Calculated properties

K0.5Na0.5TaO3–PbHf0.5Ti0.5O3 heterointerface on a (001) PbHf0.5Ti0.5O3 substrate / a dielectric-dependent hybrid + spin-orbit coupling (remark: this method failed a lab check: barrier for electrons) / conduction band step from K0.5Na0.5TaO3 to PbHf0.5Ti0.5O3 0.402 eV
a-SiO2/largely crystalline HfO2 with a mixed NbO_x–BaO_x layer (75% Nb, 25% Ba) / r²SCAN (remark: a learned potential made the glass) / Vth change -0.672 V / added thickness 3.304 Å / energy relative to the crystalline oxide, normalised per cation -0.639 eV
amorphous LuYO3/4H-SiC heterojunction / r²SCAN (remark: a learned potential made the glass) / gate insulator density ρ_ins 7.011 g/cm3 / optical permittivity of the dielectric 3.696
CaPdF6(12-32)/cubic gallium nitride (110) / r2SCAN+rVV10 / work of separation 1.65 J/m2 / minimum interfacial distance 1.82 Å / interface dipole potential step ΔV 0.91 eV
magnesium aluminate (110)/phosphorus(010) heterojunction / r2SCAN+rVV10 with HSE06 band edges / valence band step from P to MgAl2O4 -2.87 eV / conduction band step from P to MgAl2O4 4.01 eV
Ga substituting for Ge or Si at the C49-TiSi2(010)/Si0.5Ge0.5(001) interface, at a coverage of 1.62 × 10¹⁴ atoms cm⁻² / r²SCAN (remark: a nearly equal site gives another shift; the Fermi level reaches a band edge; an idealized interface; this method failed its lab check) / electron Schottky barrier height 0.59 eV / hole barrier height 0.00 eV
Ga2AsP(100) [zincblende (110)]/copper(I) chloride (110) / r2SCAN+rVV10 / work of separation 1.15 J/m2 / minimum distance across the interface 2.16 Å / interfacial dipole shift 0.01 eV
C54-TiSi2(111)/Si(001) interface with interstitial Cu, at a coverage of 1.12 × 10¹⁴ atoms cm⁻² / r²SCAN (remark: another sort of site lies lower; an idealized interface; this method failed its lab check) / ΔE_seg (bulk Si → interface) -1.68 eV / segregation energy referenced to the C54-TiSi2 interior (negative favours the interface) -1.71 eV / E_bulk(C54-TiSi2) − E_bulk(Si) of the dopant 0.02 eV / change in the conduction-band Schottky barrier with dopant segregation (doped − undoped) 0.09 eV